First-principles data

Compound & System & Method & Remark & Bader charge of Y (at the transition state of migration) [e] & Net spin moment (at the transition state of migration) [μB] & Distance from Y to its nearest atom (at the transition state of migration) [Å] & Strain energy of the glass (at the transition state of migration) [eV] \\
\hline
one Y interstitial in carbon-doped oxide (SiCOH) with a methyl-to-Si ratio of 1/3 & q = +1, mean over supercells & r2SCAN & the glass is a bond-switching model; a saddle is unconfirmed & 1.71 & 0.0 & 1.99 & 7.17 \\